Calculated properties

compound, system, functional, P···H separation in the bond undergoing cleavage [Å], order of the breaking phosphorus-hydrogen bond from Mayer analysis, interatomic distance R(Pt-P) of the incipient bond [Å], forming-bond Pt-P Mayer BO, interatomic distance R(Pt-H) of the incipient bond [Å], forming-bond Pt-H Mayer BO
gas-phase oxidative-addition TS for PtCl2(CO) + PH3 → PtH(PH2)Cl2(CO), reaction path with spin multiplicity 1, ωB97X-D3(BJ), 1.49, 0.79, 2.40, 0.53, 1.97, 0.18